- FeZr₂ in I4/mcm, +3.38% shear strain between [001] and [110]: rev-vdW-DF2 electronic density of states near the Fermi level (within about 0.2 eV) 0.985 states/eV per atom
- MoYSe₃ in P3m1, +0.75% uniaxial strain along [11-20]: LDA electronic density of states near the Fermi level (within about 0.2 eV) 0.885 states/eV per atom, largest local spin magnetic moment μ_spin 0.000 μ_B
- Au (gold) in Fm3̄m, at 4 GPa: PBE+D3(BJ) electronic density of states near the Fermi level (within about 0.2 eV) 0.281 states/eV per atom, mean magnitude of the group velocity on the Fermi surface 13.54 10⁵ m/s
- TiHfCuP₃ in Pmm2: LDA electronic density of states near the Fermi level (within about 0.2 eV) 0.416 states/eV per atom
- HfVN2 in P-6m2: r²SCAN electronic density of states near the Fermi level (within about 0.2 eV) 0.456 states/eV per atom, mean magnitude of the group velocity on the Fermi surface 3.219 10⁵ m/s
- tetragonal tungsten disilicide, -1% uniaxial strain along [100]: rev-vdW-DF2 electronic density of states near the Fermi level (within about 0.2 eV) 0.098 states/eV per atom, E_strain 1.648 meV atom⁻¹, longitudinal stress in uniaxial tension (+) or compression (−) -3.905 GPa
- ReSTe in P6̄m2: rev-vdW-DF2 electronic density of states near the Fermi level (within about 0.2 eV) 0.884 states/eV per atom
- Nb₂Ta₃TiC₃ in Cm, +2% biaxial strain in the (001) plane: SCAN electronic density of states near the Fermi level (within about 0.2 eV) 0.498 states/eV per atom